V4SiTe8 (F-43m) was studied in r²SCAN+rVV10, where its field gradient Vzz (V) equals 0.95 ×10²¹ V/m², its field gradient's asymmetry (V) equals 0.00, its quadrupole coupling size (V) equals 1.19 MHz, its highest NQR line (V) equals 0.256 MHz and its field gradient Vzz (Si) equals 0.00 ×10²¹ V/m². K3Er3ZrS8 (R-3m) was studied in r²SCAN+rVV10, where its field gradient Vzz (K) equals -2.12 ×10²¹ V/m², its field gradient's asymmetry (K) equals 0.32, its quadrupole coupling size (K) equals 3.09 MHz, its highest NQR line (K) equals 1.57 MHz, its field gradient Vzz (Zr) equals 1.13 ×10²¹ V/m² and its field gradient's asymmetry (Zr) equals 0.00.